Calculated properties

cubic Al₃Sc (Pm-3m, cubic), Mo substituting for Al at the (111) superlattice intrinsic stacking fault (SISF), with a shift of 1/3[-1-12] / r2SCAN (remark: not checked against measurements) / segregation energy at the site closest to the fault plane (negative = bound) -0.238 eV / Δγ per 1% of sites (dilute random solution estimate) -13.6 mJ/m²
hexagonal SiC (P6₃mc, hexagonal), substitutional Si on the C site at the (4,1) stacking fault on the (0001) plane, 4H polytype, Zhdanov numbers counted towards the Si face, charge 0 / r2SCAN (VASP) (remark: not checked against measurements) / ΔE_seg = E(site nearest fault plane) − E(bulk cubic site) 0.022 eV / segregation energy at the most favorable site near the fault (relative to the bulk cubic site, negative if bound) -0.005 eV
As in place of one N atom 2.1 Å below the TiN(100) surface / rev-vdW-DF2 (remark: this method missed its lab check on pure metals; reference state: run without spin, though it may be magnetic) / energy of the impurity at this site relative to the same kind of site 4.3 Å deep (negative means more stable here) -0.15 eV
Br substituting for one Mo atom at a depth of 3.1 Å in Si-terminated tetragonal MoSi₂(112), Br relaxes off the site / rev-vdW-DF2 (remark: this method missed its lab check on pure metals; metastable, as a structure with a displaced host atom lies over 1 eV lower; reference state: metastable, as a structure with a displaced host atom lies lower) / energy of the impurity at this site relative to the same kind of site 5.0 Å deep (negative means more stable here) -1.15 eV
hexagonal InN (P6₃mc, hexagonal), Ge substituting for N at the I1 intrinsic stacking fault on (0001), charge -1 / PBEsol on r2SCAN geometries (remark: not checked against measurements) / dopant segregation energy at the site closest to the fault plane, taken from the side of the polar fault with the lower dopant energy, negative values meaning segregation is favored -0.069 eV
cubic Cu (Fm-3m, cubic), Te_Cu at the ESF on the (111) plane / r2SCAN (remark: not checked against measurements) / segregation energy at the site closest to the fault plane (negative = bound) -0.171 eV
NiAl (Pm-3m), Ta on Ni's site at the antiphase boundary on (112), with a shift of 1/2[11-1] / r2SCAN (remark: not checked against measurements; may be too low, as whole planes slid) / segregation energy at the site closest to the fault plane (negative = bound) -1.388 eV
hexagonal GaN (P6₃mc, hexagonal), B_Ga at the (10-10) IDB* inversion domain boundary, charge 0 / PBEsol on r2SCAN geometries (remark: not checked against measurements) / segregation energy at the site closest to the fault plane (negative = bound) -0.162 eV
ZnSe (F-43m), interstitial H at the intrinsic stacking fault on (111), charge +1 / r2SCAN (remark: not checked against measurements) / minimum segregation energy over sites in the planar fault, for the side of the polar fault on which the defect has the lower energy, negative if bound to the fault -0.048 eV
hexagonal AlN (P6₃mc, hexagonal), B substituting for Al at the I2 intrinsic stacking fault on (0001), charge 0 / HSE06 on r2SCAN geometries (remark: not checked against measurements) / segregation energy at the site closest to the fault plane (negative = bound) 0.090 eV / minimum segregation energy among sites near the fault, negative if attractive -0.004 eV
cubic Al (Fm-3m, cubic), bismuth replacing aluminum at the intrinsic stacking fault on the (111) plane / r2SCAN (VASP) (remark: not checked against measurements) / segregation energy at the site closest to the fault plane (negative = bound) -0.154 eV
one carbon atom incorporated on the cobalt sublattice of CoSi at 3.0 Å below the Co/Si-terminated (100) face, C relaxes off the site / RPBE on rescaled rev-vdW-DF2 geometries (remark: the same calculation in rev-vdW-DF2 missed its lab check on pure metals; metastable, as the impurity lies lower away from the site; reference state: run without spin, though it may be magnetic) / energy of the impurity at this site relative to the same kind of site 4.3 Å deep (negative means more stable here) -0.93 eV